Simulation summary

MgCdHg2Br8, isolated sheet by PBEsol (remark: doubtful: it includes the strain energy of another functional's geometry) → enthalpy of mixing from the two-dimensional end members CdHgBr4 and MgHgBr4 of the same structure type 0.932 meV/atom